First-principles data

Task: estimate the optB86b-vdW result for a 4-layer stack of WSi2N4 in AbBcBbA BcCaCcB CaAbAaC BcCaCcB stacking (stacking written from the bottom layer up, anion sites capitalized) (remark: not checked against measurements).
Answer: out-of-plane distance between the interfacial atomic planes of layers 1 and 2 from the bottom 2.988 Å, out-of-plane distance between the interfacial atomic planes of layers 2 and 3 from the bottom 2.989 Å and out-of-plane distance between the interfacial atomic planes of layers 3 and 4 from the bottom 2.988 Å

Task: estimate the rev-vdW-DF2 result for a 4-layer GaSe stack with AbbA BaaB AbbA BaaB stacking (stacking written from the bottom layer up, anion sites capitalized) (remark: not checked against measurements; sensitive to the choice of valence shells).
Answer: out-of-plane distance between the interfacial atomic planes of layers 1 and 2 from the bottom 3.253 Å, out-of-plane distance between the interfacial atomic planes of layers 2 and 3 from the bottom 3.246 Å and out-of-plane distance between the interfacial atomic planes of layers 3 and 4 from the bottom 3.253 Å

Q: What does r2SCAN+rVV10 give for a 5-layer stack of InSe in AbbA BccB CaaC BccB CaaC stacking (stacking written from the bottom layer up, anion sites capitalized)?
A: The out-of-plane distance between the interfacial atomic planes of layers 1 and 2 from the bottom is 3.122 Å, the out-of-plane distance between the interfacial atomic planes of layers 2 and 3 from the bottom is 3.117 Å, the out-of-plane distance between the interfacial atomic planes of layers 3 and 4 from the bottom is 3.116 Å and the out-of-plane distance between the interfacial atomic planes of layers 4 and 5 from the bottom is 3.122 Å.

Task: estimate the optB86b-vdW result for a 6-layer stack of MoS2 in AbA CaC AbA BcB CaC AbA stacking (sites lettered from the bottom, anions in capitals) (remark: not checked against measurements).
Answer: out-of-plane distance between the interfacial atomic planes of layers 1 and 2 from the bottom 3.038 Å, out-of-plane distance between the interfacial atomic planes of layers 2 and 3 from the bottom 3.036 Å, out-of-plane distance between the interfacial atomic planes of layers 3 and 4 from the bottom 3.035 Å, out-of-plane distance between the interfacial atomic planes of layers 4 and 5 from the bottom 3.035 Å and out-of-plane distance between the interfacial atomic planes of layers 5 and 6 from the bottom 3.037 Å

Q: What does r2SCAN+rVV10 give for a 6-layer stack of BN in Ab Bc Ab Bc Ca Ab stacking (stacking written from the bottom layer up, anion sites capitalized)?
A: The out-of-plane distance between the interfacial atomic planes of layers 1 and 2 from the bottom is 3.276 Å, the out-of-plane distance between the interfacial atomic planes of layers 2 and 3 from the bottom is 3.260 Å, the out-of-plane distance between the interfacial atomic planes of layers 3 and 4 from the bottom is 3.259 Å, the out-of-plane distance between the interfacial atomic planes of layers 4 and 5 from the bottom is 3.263 Å and the out-of-plane distance between the interfacial atomic planes of layers 5 and 6 from the bottom is 3.277 Å.